First-principles data

orthorhombic SrCuMnSe₃ (Cmcm, orthorhombic), neutral vacant selenium site (3-fold site), vs. pure elements, 36 atoms/cell by PET-OMat-S (machine-learned potential) -> formation enthalpy 0.82 eV
monoclinic SrCaMg₂Hg₄Al₄ (C2/m, monoclinic) by DFT-r2SCAN -> calculated density 6.653 g cm⁻³, mean NN distance 2.829 Å, a-axis lattice constant 16.86 Å, b-axis length 4.578 Å, length of lattice vector c 7.944 Å, cell angle beta (conventional cell) 117.8 °
orthorhombic BiGaO₃ (Pcca, orthorhombic), (001) face, 19.8 Å thick layer by r2SCAN+SOC -> IP 5.13 eV
Hf4CrN3 (P63/mmc), Ti substituting for Hf (3-fold site), 12.5% Ti by DFT (LDA) -> density of states within about 0.4 eV of the Fermi energy 0.570 states/eV per atom, spin polarization near the Fermi level -5.33 %, M_tot per cell 4.304 μB, max. atomic spin moment m_s 2.137 μB
Mn6CN2 (P-31m), S substituting for N, 1 in 6 by DFT-PBEsol -> substitution energy 1.79 eV
rhombohedral In₄Ga₃Sb₇ (R3, rhombohedral), neutral antimony self-interstitial, vs. pure elements, 28 atoms/cell by MACE-MPA-0+D3(BJ) (machine-learned potential) -> formation enthalpy 2.24 eV
hexagonal Zr₂V₃Ir (P6₃/mmc, hexagonal), neutral antisite vanadium on the iridium sublattice, vs. pure elements, 36 atoms/cell by DFT-r2SCAN -> formation enthalpy 2.76 eV
UCoGa (P-62m), Hg substituting for Ga, 11.1% Hg by DFT-PBEsol -> a-axis lattice constant 6.474 Å, length of lattice vector c 3.964 Å, average nearest-neighbor distance at the 12-coordinate dopant site 2.896 Å, relative change in mean atomic volume 1.636 %
SnN2 (Pa-3), (001) surface, 10.2 Å film by DFT-HSE06 -> surface energy 1.60 J/m2
monoclinic HfTi₃V₂Ta₄C₁₀ (Pm, monoclinic) by MACE-MPA-0 (machine-learned potential) -> Voigt–Reuss–Hill shear modulus 205.1 GPa, Hill Young's modulus E_H 503.2 GPa, highest Gamma-point phonon wavenumber of the calculated cell 726.6 cm^-1, Ti₂VTa₂C₅–Hf₂VTa₂C₅ mixing energy (R3m endmembers as reference) 8.757 meV per atom, polycrystalline Poisson's ratio ν (Hill average) 0.226, speed of sound (longitudinal, polycrystalline) 7.639 km s⁻¹
tetragonal Y₃Pd₂Al (P4/mmm, tetragonal), (110) face, 9.8 Å thick layer by DFT-r2SCAN -> surface energy 1.12 J/m2
tetragonal SrPt₂CuGa (I4̄m2, tetragonal), (100) face, 6.3 Å thick layer by PBEsol+SOC -> surface energy 1.15 J/m2